compound	system	method	remark	thermochemical threshold energy at 0 K [eV]
the gas-phase ion-pair formation e⁻ + SbCl2(SH) → SbCl2⁺ + SH⁻ + e⁻	-	B2GP-PLYP-D3(BJ)//ωB97X-D3(BJ)	not checked against measurements	8.66
gas-phase dissociative electron attachment e⁻ + Ni(CNMe) → Ni + CNMe⁻ (as loosely held pieces)	CNMe: methyl isocyanide	ωB97M-V//ωB97X-D3(BJ)	not checked against measurements; unsure, as CCSD(T) disagrees; the double hybrid and the other functionals disagree	1.46
the gas-phase dissociative ionization e⁻ + Si(NH2)4 → Si(NH2)3 + NH2⁺ + 2 e⁻	-	ωB97M-V//ωB97X-D3(BJ)	not checked against measurements	16.03
the gas-phase dissociative ionization e⁻ + 4-MeOC6H4NH2 → C7H7O⁺ (SMILES COc1cc[c]cc1) + NH2 + 2 e⁻	parent molecule: 4-methoxyaniline	ωB97M-V//ωB97X-D3(BJ)	a ground state's spin is unsure	12.51
gas-phase dissociative ionization e⁻ + Hdmae → dmae + H⁺ + 2 e⁻	parent molecule: 2-dimethylaminoethanol, dmae: 2-dimethylaminoethoxyl radical	r²SCAN-D4//ωB97X-D3(BJ)	-	17.61
gas-phase ion-pair formation e⁻ + Ir(CO)(NH3) → Ir(NH3)⁻ (as loosely held pieces) + CO⁺ + e⁻	-	CCSD(T)//ωB97X-D3(BJ)	not checked against measurements	16.54
dissociative (e,2e) reaction of gas-phase HfCl<sub>2</sub>Br leading to neutral HfClBr and the Cl⁺ ion	-	B2GP-PLYP-D3(BJ)//ωB97X-D3(BJ)	not checked against measurements	18.09
dissociative (e,2e) reaction of gas-phase C<sub>2</sub>H<sub>3</sub>F leading to neutral C<sub>2</sub>H<sub>3</sub> and the F⁺ ion	parent molecule: fluoroethylene	PBE0-D3(BJ)//ωB97X-D3(BJ)	-	22.67
the gas-phase dissociative ionization e⁻ + Ni(CO)3(OH2) → Ni(CO)3 + H2O⁺ + 2 e⁻	-	PBE0-D3(BJ)//ωB97X-D3(BJ)	not checked against measurements	12.60
gas-phase dissociative electron attachment e⁻ + SnH2(NCMe) → SnH(NCMe) + H⁻	NCMe: acetonitrile	PBE0-D3(BJ)//ωB97X-D3(BJ)	not checked against measurements	2.00
the gas-phase dissociative ionization e⁻ + Cu(dmap) → Cu⁺ + dmap + 2 e⁻	dmap: 1-dimethylamino-2-propoxo	ωB97M-V//ωB97X-D3(BJ)	not checked against measurements	10.82
gas-phase dissociative ionization e⁻ + SiMe3(OMe) → SiMe3⁺ + OCH3 + 2 e⁻	-	CCSD(T)//ωB97X-D3(BJ)	not checked against measurements	11.36